Computed values

compound  space group  method  volume per atom [Å^3/atom]
LuVO3  Pnma  PBEsol  10.6
Nb2HfCN2  I4mm, tetragonal  PBEsol  11.1
Zr5S4  I4/m, tetragonal  PBEsol  19.9
ordered GaTe0.5Se0.5  C2/m, monoclinic  rVV10  28.9